Formula	Symmetry	Functional	Calculated bandgap [eV]
La3CuO6	No. 10	GW (G0W0 from r2SCAN)	2.4